## Ba3Pd7In2 (C2/m), (100) surface, 9.4 Å film
r2SCAN+SOC results
D(E) averaged from about 0.2 eV below to about 0.2 eV above EF: 0.454 states/eV per atom

## In3Sc5N8 (No. 160), Pb_In (site 1 of 3), 1-in-9 replacement
LDA results
theoretical max. energy gap near EF: 0.357 eV
theoretical E_gap (HOMO-LUMO): 0.000 eV

## ZrSn2TiTe8 (C2/m)
r2SCAN+D3(BJ) results
average distance between Zr and its 6 nearest neighbours: 2.893 angstrom
average distance between Sn and its 6 nearest neighbours: 2.967 angstrom

## W2NbS3Te3 (No. 8)
HSE06+D3(BJ) results
D(E) averaged from about 0.4 eV below to about 0.4 eV above EF: 0.251 states/eV per atom

## Co2Ir3Ru2 (No. 12)
PET-OMat-S (machine-learned potential) results
heat of formation: 0.04 eV atom⁻¹

## Sn3GeS4Se4 (No. 6), atomically thin sheet, number of layers: 2
r2SCAN+D3(BJ) results
conduction band minimum below the vacuum level: 5.44 eV

## MoNb2Si2 (No. 127), C_i^×, 30-atom host supercell, chemical potentials taken from the elemental phases
PBEsol results
E_form: 0.51 eV

## InAl4Sb5 (I-4)
PET-OMat-S (machine-learned potential) results
remark: without LO-TO splitting
highest phonon wavenumber at q = 0 (without LO–TO splitting): 298 cm⁻¹

## VPd3 (Pm-3m)
PBEsol results
D(E) averaged from about 0.4 eV below to about 0.4 eV above EF: 1.005 states/eV per atom
spin polarization around the Fermi energy: 75.94 %
highest spin moment of any atom: 1.321 Bohr magnetons

## Sn2Mn (No. 140), Ta_Mn, 1-in-8 replacement
PBEsol+DMFT results
maximum dynamically screened moment of a d shell in the paramagnetic state: 2.995 Bohr magnetons
largest unscreened (instantaneous) d-shell local moment: 3.275 Bohr magnetons

## (100)-oriented Ga5NAs4 surface (No. 44), film 7.7 angstroms in thickness
LDA results
remark: doubtful: it includes the strain energy of another functional's geometry
specific surface energy: 0.77 J m⁻²

## Ni2Co2GeSi3 (No. 42)
PET-OMat-S (machine-learned potential) results
remark: doubtful: it relaxed to a cell whose proportions differ from the given one's by over 8%
mean atomic volume: 11.9 Å³ per atom

## (001)-oriented Bi2RuNaO6 surface (No. 14), film 8.0 angstroms in thickness
r2SCAN results
remark: not the ground state
ionisation energy: 4.57 eV

## (110)-oriented Al2Ag2Sr surface (No. 129), film 6.6 angstroms in thickness
r2SCAN+SOC results
remark: doubtful: it includes the strain energy of another functional's geometry
specific surface energy: 0.92 J m⁻²

## In6NP4As (No. 156), Sn_In (site 2 of 6), 1-in-18 replacement
r2SCAN results
lattice parameter a: 4.107 angstrom
c: 20.20 angstrom
average distance from the dopant site to its 4 nearest neighbors: 2.530 angstrom
volumetric strain based on volume per atom: 0.743 %

## NiBa2O4 (No. 139)
SevenNet-0 (machine-learned potential) results
C44: 20.77 GPa
isotropic Poisson ratio (VRH): 0.293

## Hf2ZrCo3 (P4/mmm)
r2SCAN results
D(E) averaged from about 0.2 eV below to about 0.2 eV above EF: 0.446 states/eV per atom
spin polarization around the Fermi energy: 59.82 %

## (101)-oriented Al2Ru surface (No. 139), film 5.9 angstroms in thickness
PBEsol+DMFT results
maximum dynamically screened moment of a d shell in the paramagnetic state: 0.035 Bohr magnetons
largest unscreened (instantaneous) d-shell local moment: 1.399 Bohr magnetons
m*/m_band: 1.088

## PdBi2 (No. 205), Pb_Bi, 1-in-16 replacement
PBEsol results
substitutional energy: 0.22 eV

## RbCsH2 (No. 65), Va_Rb^×, +1.2% biaxial strain in the (110) plane, 32-atom supercell
PBEsol results
theoretical max. energy gap near EF: 2.404 eV
theoretical E_gap (HOMO-LUMO): 0.000 eV

## Co3CuAu4In4 (P2/m)
r2SCAN results
D(E) averaged from about 0.4 eV below to about 0.4 eV above EF: 0.443 states/eV per atom
spin polarization around the Fermi energy: -24.82 %
highest spin moment of any atom: 1.706 Bohr magnetons
E_mix (ref. CuAuIn and CoAuIn, both Imma): -0.101 meV per atom

## ScGeSe3 (Cmc21), sheet, 2 layers
r2SCAN results
D(E) averaged from about 0.2 eV below to about 0.2 eV above EF: 0.225 states/eV per atom

## Ti2Ni3Cu (P-3m1)
r2SCAN results
D(E) averaged from about 0.4 eV below to about 0.4 eV above EF: 0.832 states/eV per atom

## Sr2GeS4 (No. 11), Pb_Sr (site 2 of 2), 1-in-8 replacement
HSE06 results
theoretical max. energy gap near EF: 3.045 eV
theoretical E_gap (HOMO-LUMO): 3.045 eV

## RhIrLa6O14 (No. 12)
LDA results
net magnetization: 0.05 μB/atom

## (010)-oriented AuAgK2S2 surface (No. 12), film 9.5 angstroms in thickness
HSE06 results
theoretical bandgap energy: 2.97 eV

## Sn2BeMgAs4 (No. 82), Sr_Mg, 1-in-4 replacement
MACE-MPA-0 (machine-learned potential) results
substitutional energy: 0.23 eV

## (010)-oriented PdBaCl4 surface (No. 60), film 12.4 angstroms in thickness
HSE06 results
specific surface energy: 0.19 J m⁻²

## AlN (P42/mnm), (110) surface, 5.6 Å film
PET-OMat-S (machine-learned potential) results
specific surface energy: 2.27 J m⁻²

## (11-20)-oriented Al3GaBAs5 surface (No. 160), film 3.9 angstroms in thickness
MS-PBEl results
ionisation energy: 5.47 eV

## (100)-oriented Al2GaPSb2 surface (No. 44), film 8.4 angstroms in thickness
HSE06 results
conduction band minimum below the vacuum level: 3.94 eV

## Si6C5Ge (No. 6)
PBEsol results
D(E) averaged from about 0.4 eV below to about 0.4 eV above EF: 0.088 states/eV per atom